First-principles data

* Mg2K3RbGe2 (space group Pm, monoclinic): r2SCAN electron effective mass along b 0.11 m_0, effective mass of electrons at an angle of 16° to [10−1] 0.15 m_0, effective mass of electrons at an angle of 15° to [101] 0.18 m_0
* Rb4CsH5 (space group Immm, orthorhombic): r2SCAN+rVV10 conduction-band effective mass along a 0.44 m_0, electron effective mass along b 0.51 m_0, electron effective mass along [001] 3.5 m_0
* Gd3O4Cl (space group Cmcm, orthorhombic): r2SCAN conduction-band effective mass along a 0.56 m_0, electron effective mass along [001] 0.79 m_0, electron effective mass along b 0.94 m_0
* KAgPuS3 (space group Cmcm): r2SCAN+rVV10 conduction-band effective mass along a 3.5 m_0, electron effective mass along [001] 7.3 m_0
* NbSnO4 (space group Cm, monoclinic): r2SCAN m_e* (⊥ ab) 1.2 m_0, electron effective mass along b 1.5 m_0, conduction-band effective mass along a 38 m_0
* tetragonal potassium azide (space group I4/mcm, tetragonal): r2SCAN conduction-band effective mass parallel to the ab plane 1.0 m_0, electron effective mass along [001] 2.2 m_0
* Rb5AtCl4 (space group C2/m, monoclinic): r2SCAN+rVV10 effective mass of electrons at an angle of 3° to [10−1] 0.39 m_0, electron mass transverse to that direction 0.40 m_0
* alpha-lithium nitridoborate: r2SCAN conduction-band effective mass parallel to the ab plane 0.86 m_0, electron effective mass along [001] 0.59 m_0